Calculated properties

According to DFT (r2SCAN), CrAsSe (space group P213, No. 198) has an average spin moment per Cr atom including induced moments of 3 μ_B.
At the DFT (r2SCAN) level, Nb9Te8 (space group P1, No. 1) shows a ΔE_f of -0.5 eV/atom.
According to DFT (r2SCAN), SrMg2In6 (space group Immm, No. 71) has an unscreened Drude plasma energy of 4.11 eV, an unscreened plasma energy (minimum over polarisation directions) of 3.12 eV, a ħω of the lowest plasmon of 11.14 eV, a negative of the ratio of the real to the imaginary part of the permittivity at 633 nm of 0.16, a solar absorptance of an opaque sample of 37 % and a fraction of daylight transmitted by a 10-nm-thick film of 14 %.
According to DFT (r2SCAN), AuAsO3 (space group C2/m) has an average partial charge on gold by Bader partitioning of 0.54 e, an average partial charge on arsenic by Bader partitioning of 2.83 e and an average partial charge on oxygen by Bader partitioning of -1.12 e.
At the r²SCAN+rVV10 level, OsBr5Cl (space group P-1, No. 2) shows an effective mass of electrons at an angle of 9° to the crystallographic c axis of 1.1 m_e and a m_e* at 9° from the (010) plane normal of 7.8 m_e.
According to hybrid DFT (HSE06), Cu2CdSnTe3S (space group Cm) has a computed minimum vertical gap between the valence and conduction bands of 0.73 eV, a computed band gap including spin-orbit coupling of 0.59 eV and a computed E_g^dir (with SOC) of 0.60 eV.
At the DFT (r2SCAN) level, TiRuC (space group P-62m, No. 189) shows a number of 3d electrons per titanium atom in filled states of 2.8, an E_F-referenced center of mass of the occupied Ti 3d partial DOS of -3.24 eV, a number of 4d electrons per ruthenium atom in filled states of 7.0, an E_F-referenced center of mass of the occupied Ru 4d partial DOS of -3.85 eV, a number of 2p electrons per carbon atom in filled states of 3.4 and an E_F-referenced center of mass of the occupied C 2p partial DOS of -4.90 eV.
At the r²SCAN+rVV10 level, CsEuAsS3 (space group P21/c) shows an average partial charge on cesium by Bader partitioning of 0.81 e, an average partial charge on europium by Bader partitioning of 1.52 e, an average partial charge on arsenic by Bader partitioning of 0.71 e and an average partial charge on sulfur by Bader partitioning of -1.01 e.
According to DFT (r2SCAN), Sr2Pd5Cu5 (space group Pmmm, No. 47) has a real part of the dielectric function at 633 nm of -4.0 and an imaginary part of the dielectric function at 633 nm of 15.
According to DFT (r2SCAN), Ca2PtN2 (space group I4/mmm, No. 139) has a number of 5d electrons per platinum atom in filled states of 8.4, a platinum 5d band centre (filled states only, valence band top at zero) of -3.70 eV, a number of 2p electrons per nitrogen atom in filled states of 4.5 and a nitrogen 2p band centre (filled states only, valence band top at zero) of -2.96 eV.
According to r²SCAN+U+rVV10, RbVCl3 (space group P63/mmc, No. 194) has a mean-field ordering temperature of 544 K and a Curie-Weiss temperature θ_CW of -582 K.
According to r²SCAN+rVV10, MgZnSe2 (space group Pna21, No. 33) has a CBM effective mass of 0.19 m_e.
According to r²SCAN+rVV10, Zr2Te3 (space group C2/m, No. 12) has a real part of the dielectric function at 633 nm of 4.2 and an imaginary part of the dielectric function at 633 nm of 11.
According to DFT (r2SCAN), V11W2 (space group R-3m, No. 166) has a B_0 of 178 GPa.
According to DFT (r2SCAN), Cu11V6O26 (space group P-1) has an average partial charge on copper by Bader partitioning of 1.26 e, an average partial charge on vanadium by Bader partitioning of 2.25 e and an average partial charge on oxygen by Bader partitioning of -1.05 e.
At the r²SCAN+U+rVV10 level, KLiCo2Cl6 (space group C2/c, No. 15) shows a ΔE_f of -1.4 eV/atom.